compound & symmetry & case & functional & remark & result \\
\hline
GaAs & F-43m & in tension along [210], other stresses relaxed & HSE06 on r²SCAN geometries & the same calculation in r2SCAN missed its lab check; a rough estimate, from a coarse k-mesh & ideal tensile strength (estimated at r2SCAN's peak strain) 15.1 GPa \\
TiN (titanium(III) nitride) & Fm-3m & [110] tensile deformation with full transverse and shear relaxation & DFT-PBEsol & the same calculation in r2SCAN missed its lab check; in r2SCAN an instability sets in before the peak & ideal tensile strength (first peak of the true stress) 58.9 GPa \\
TaN (tantalum(III) nitride) & P-6m2 & WC-type, uniaxial tension along [10-10], other stress components relaxed & DFT-r2SCAN & this method missed its lab check & ideal tensile strength (first peak of the true stress) 66.9 GPa; ratio of the ideal strength to the Young's modulus 0.112 \\
GaN & P63mc & ordered alloy with In on 1 of 4 Ga sites, wurtzite structure, neutral Ga3InN4 cell of symmetry P3m1, In fills whole (0001) planes, in tension along [0001], other stresses relaxed & DFT-r2SCAN & not checked against measurements; earlier instabilities weren't tested & ideal tensile strength (first peak of the true stress) 32.0 GPa; engineering tensile strain at the peak stress 14 %; change in the ideal tensile strength from the pure host's -7.5 % \\
InP & F-43m & in tension along [211], other stresses relaxed & HSE06 on r²SCAN geometries & the same calculation in r2SCAN missed its lab check & ideal tensile strength (estimated at r2SCAN's peak strain) 13.0 GPa \\
SiC (carborundum) & P63mc & 4H polytype, [10-11] uniaxial tension, all other stress components zero & DFT-PBEsol & the same calculation in r2SCAN missed its lab check & ideal tensile strength (first peak of the true stress) 52.5 GPa \\
perfect crystal of bcc Mo & - & pulled normal to (310) at 0 K with the lateral lattice held and no shear, in its smallest cell, which allows no slip & DFT-r2SCAN & not checked against measurements & ideal tensile strength (the highest normal stress) 42.4 GPa \\
C (carbon) & Fd-3m & uniaxial tension along [111] superimposed on a constant hydrostatic tensile stress of 2 GPa, other stress components relaxed, stress and strain relative to the hydrostatic state & HSE06 on r²SCAN geometries & not checked against measurements & ideal tensile strength (estimated at r2SCAN's peak strain) 95.4 GPa \\
Si3N4 (trisilicon tetranitride) & P63/m & β-Si3N4 prototype, stretched along [2-1-10] with all other strains free to relax & DFT-r2SCAN & this method missed its lab check & ideal tensile strength (first peak of the true stress) 59.9 GPa; ratio of the ideal strength to the Young's modulus 0.174 \\
Si (elemental silicon) & Fd-3m & ordered alloy with Sb substituting for 1 of 16 Si atoms, charge-neutral Si15Sb cell with F-43m symmetry, under [111] uniaxial tensile stress, remaining stresses zero & DFT-PBEsol & not checked against measurements; earlier instabilities weren't tested & ideal tensile strength (first peak of the true stress) 16.6 GPa; engineering tensile strain at the peak stress 17.5 %; change in the ideal tensile strength from the pure host's -17.8 % \\
W & Im-3m & in tension along [210], other stresses relaxed & DFT-r2SCAN & this method missed its lab check & ideal tensile strength (first peak of the true stress) 32.4 GPa; ratio of the ideal strength to the Young's modulus 0.075 \\
AlN (aluminium nitride) & P63mc & ordered alloy with S substituting for 1 of 8 N atoms, wurtzite phase, neutral Al8N7S cell with P3m1 symmetry, under uniaxial tensile stress in the [0001] direction & DFT-r2SCAN & not checked against measurements; run without spin, though a magnetic state lies lower at the highest stress; earlier instabilities weren't tested & ideal tensile strength (first peak of the true stress) 30.8 GPa; engineering tensile strain at the peak stress 12.5 %; change in the ideal tensile strength from the pure host's -28.0 % \\
Ta (elemental tantalum) & Im-3m & [110] tensile deformation with full transverse and shear relaxation & DFT-r2SCAN & this method missed its lab check; in r2SCAN an instability sets in before the peak & ideal tensile strength (first peak of the true stress) 35.6 GPa; ratio of the ideal strength to the Young's modulus 0.197 \\
Ir (iridium) & Fm-3m & [210] tensile deformation with full transverse and shear relaxation & RPBE & the same calculation in r2SCAN missed its lab check; in r2SCAN an instability sets in before the peak & ideal tensile strength (first peak of the true stress) 29.1 GPa \\
MoSi2 (moly disilicide) & I4/mmm & C11b, tension ∥ [110], all other σij = 0 & DFT-PBEsol & the same calculation in r2SCAN missed its lab check; in r2SCAN an instability sets in before the peak & ideal tensile strength (first peak of the true stress) 41.5 GPa \\